Simulation summary

Task: estimate the r2SCAN meta-GGA result for Mn2VAl in P4/mmm.
Answer: E_form -0.34 eV/atom

Q: What does r²SCAN+U shifted to the HSE06 gap give for rhombohedral BaFe3(CO3)4 in R3?
A: The zero-frequency electronic refractive index is 1.76, the optical dielectric constant is 3.10, the refractive index at 589 nm is 1.79, the Δn (long-wavelength limit) is 0.188, the refractive-index anisotropy at 589 nm is 0.201 and the Abbe no. is 42.

Task: estimate the r2SCAN meta-GGA result for Cu5Ge2 in R-3m.
Answer: absorption cross section per unit volume of a small sphere in water from 400 to 700 nm 27 μm²/μm³ and absorption cross section per unit volume of a small sphere in water from 700 to 1350 nm 1.7 μm²/μm³

Q: What does r2SCAN meta-GGA give for orthorhombic YPdAl in Pnma?
A: The C11 is 140 GPa, the C12 is 70.2 GPa, the C13 is 86.4 GPa, the C22 is 161 GPa, the C23 is 87.0 GPa and the C33 is 142 GPa.

Task: estimate the r²SCAN shifted to the HSE06 gap result for rhombohedral mercury(II) hexafluorosilicate in R-3.
Answer: direct-transition absorption onset at α = 1 × 10⁴ cm⁻¹ 6.00 eV, calculated absorption onset relative to the band gap 0.74 eV, direct-transition absorption onset at α = 10 × 10⁴ cm⁻¹ 6.52 eV, direct absorption coefficient at 589 nm 0.00 per μm and ideal solar conversion efficiency of a 0.5 micron thick PV cell without phonon-assisted absorption 0.0 %

Task: estimate the r2SCAN meta-GGA result for monoclinic AgAu2Zn6 in C2/m.
Answer: mean Bader charge on silver atoms -0.12 e, mean Bader charge on gold atoms -0.86 e and mean Bader charge on zinc atoms 0.31 e

Task: estimate the r²SCAN+rVV10 result for MgIrCl6 in C2.
Answer: NN Ir–Cl separation 2.32 Å and NN Mg–Cl separation 2.47 Å

Task: estimate the r²SCAN+U+rVV10 result for monoclinic MgCoCl4 in P2/m.
Answer: net magnetic moment μ 0.00 Bohr magnetons per atom

Task: estimate the r²SCAN with spin–orbit coupling result for Rb2Ge2Se5 in C2/c.
Answer: valence-band spin-splitting energy 0.00 meV, spin-splitting coefficient αVB 0.00 eV Å, energy separation of the spin-split conduction bands 0.00 meV and spin-splitting parameter α of the conduction band 0.00 eV Å

Q: What does HSE06 hybrid DFT give for tetragonal CsTaCl2F4 in P42/mcm?
A: The calculated band gap is 5.75 eV.

Q: What does r2SCAN meta-GGA give for tetragonal RaGdB12 in P4/mmm?
A: The net magnetic moment μ is 0.00 Bohr magnetons per atom.

Q: What does r2SCAN meta-GGA give for tetragonal ZrCuAs2 in I4/mmm?
A: The E_form is -0.61 eV/atom.